Computed values

## BaIrO3 (P63cm)
r²SCAN results
compression modulus: 75 GPa